Simulation summary

Q: What does DFT (r2SCAN) give for a freestanding 3.11 nm thick membrane with (110) surface orientation, made of copper dialuminide (CuAl$_{2}$) (I4/mcm) (29-layer slab, Al-terminated on both sides, outermost Al–Al interlayer spacing 1.35 Å before relaxation, ordered F adlayer on the top surface at 4.9 atoms/nm², transport along [001] at 300 K, projected onto atomic spheres)?
A: The ballistic conductance projected onto layer 18 from the top (Al), normalised to the total is 1.7 %, the ballistic conductance projected onto layer 19 from the top (Cu), normalised to the total is 8.2 %, the ballistic conductance projected onto layer 20 from the top (Al), normalised to the total is 1.6 %, the ballistic conductance projected onto layer 21 from the top (Al), normalised to the total is 3.3 %, the ballistic conductance projected onto layer 22 from the top (Al), normalised to the total is 1.6 % and the ballistic conductance projected onto layer 23 from the top (Cu), normalised to the total is 8.0 %.

Task: estimate the DFT (r2SCAN) result for a free-standing 0.43 nm thick (10-11) film of NbSi2 (P6222) (11 atomic layers, both faces Si-terminated and cut 0.67 Å above the next Si layer, 300 K, current along [1-210], by projection on atomic spheres) (remark: the relaxation wasn't fully converged; magnetic here, unlike the bulk, perhaps spuriously; functionals differ widely on its moments; very sensitive to the Fermi level).
Answer: ballistic conductance projected onto layer 1 from the top (Si), normalised to the total 3.2 %, ballistic conductance projected onto layer 2 from the top (Si), normalised to the total 3.4 %, ballistic conductance projected onto layer 3 from the top (Si), normalised to the total 2.5 %, ballistic conductance projected onto layer 4 from the top (Si), normalised to the total 3.0 %, ballistic conductance projected onto layer 5 from the top (Nb), normalised to the total 22.2 % and ballistic conductance projected onto layer 6 from the top (Nb), normalised to the total 25.0 %